* zinc(II) oxide, N_i, charge 0, spin 1/2, about Cs symmetry, nucleus: Zn with 4 O at 1.93 to 1.97 Å, 2.69 Å from the atom with the most spin, mean of 2 alike: DFT-HSE06 (remark: the isotropic part lacks core polarization) isotropic ⁶⁷Zn hyperfine coupling a 11.3 MHz, axial ⁶⁷Zn hyperfine coupling b (A∥ = a + 2b) 2.12 MHz
* clean TiO2 anatase (101), etch step CF3I(g) → CF3 (on 1 O and 1 Ti) + I (on 1 Ti) (CF3I breaking its C-I bond), 1.16 nm² surface cell: HSE06-D3(BJ)//r2SCAN+rVV10 calculated gap of the thin slab with its surface states (before the step) 4.04 eV, highest occupied level of the slab (before the step, relative to vacuum) -8.58 eV, lowest unoccupied level of the slab (before the step, relative to vacuum) -4.54 eV, calculated gap of the thin slab with its surface states (at the transition state) 2.06 eV, calculated gap of the thin slab with its surface states (with the products adsorbed) 1.97 eV
* CH3OH adsorbed on Ir(211) precovered with 1.6 hfac per nm², 1.82 nm² cell, hfac: hexafluoroacetylacetonate: r2SCAN+rVV10//rev-vdW-DF2 (remark: the same calculation in rev-vdW-DF2 missed its lab check on clean surfaces; the clean surface's cell may differ in width) change in adsorption energy from the clean surface (positive if weaker) -0.64 eV
* breakup of surface-bound SiH2Br2 into an adsorbed SiH2Br fragment and one bromine adatom on the scandium/silicon-terminated (010) face of ScSi (c the shortest axis, b the longest): rev-vdW-DF2 (remark: this method missed its lab check; it probably has a faster way to split; no saddle was found on the path) energy of the proposed path's top relative to the gas-phase reactant -3.16 eV